{"compound": "aqueous [Co(C6H4O2)(H2O)4]", "system": "octahedral, quartet, ligand bound by 2 phenolic O; ligand, in any protonation state: catecholate", "method": "B3LYP-D4/C-PCM with 12 explicit outer waters", "mean bond length from Co to the ligand's phenolic O [Å]": 2.069, "mean Co–O(water) bond distance [Å]": 2.168, "number of H-bonds donated by the solute to the outer waters": 8, "nHB accepted from outer-shell waters": 5}